Computed values

crystal, space group, method, result, measured
Al2Ca2O5, Fmmm, DFT (r2SCAN), electronic permittivity 3.20; ionic permittivity 7.61; refractive index 1.79; birefringence 0.023; reflectance below the gap 0.080; electronic polarisability 10.3 Å³ per formula unit, -
Ca2ThSi8O20, I422, DFT (r2SCAN), electronic permittivity 2.63; ionic permittivity 4.15; refractive index 1.62; birefringence 0.013; reflectance below the gap 0.056; electronic polarisability 35.3 Å³ per formula unit, "refractive index 1.58 (ekanite, single crystal, at 589 nm, in the basal plane)"
Ti4Fe2Ba2O13, C2/m, hybrid DFT (HSE06), electronic permittivity 4.69; refractive index 2.16; birefringence 0.138; reflectance below the gap 0.135; electronic polarisability 35.4 Å³ per formula unit, -
MgSr3SiN4, Pnna, DFT (r2SCAN), electronic permittivity 5.10; ionic permittivity 10.3; refractive index 2.26; birefringence 0.034; reflectance below the gap 0.149; electronic polarisability 19.7 Å³ per formula unit, -
AuK5P2, P6_3/mmc, hybrid DFT (HSE06), electronic permittivity 5.03; refractive index 2.24; birefringence 0.465; reflectance below the gap 0.147; electronic polarisability 34.6 Å³ per formula unit, -
Zr3N4, Pnma, hybrid DFT (HSE06), electronic permittivity 8.72; refractive index 2.95; birefringence 0.133; reflectance below the gap 0.244; electronic polarisability 15.0 Å³ per formula unit, Zr3N4 (phase not stated): refractive index 3.2
CuCNH2S2, P2_12_12_1, DFT (r2SCAN), electronic permittivity 5.32; ionic permittivity 1.36; refractive index 2.31; birefringence 0.503; reflectance below the gap 0.156; electronic polarisability 13.2 Å³ per formula unit, -
Cu3PSe2S2, Pmn2_1, DFT (r2SCAN), electronic permittivity 10.2; ionic permittivity 1.41; refractive index 3.19; birefringence 0.135; reflectance below the gap 0.273; electronic polarisability 26.9 Å³ per formula unit, -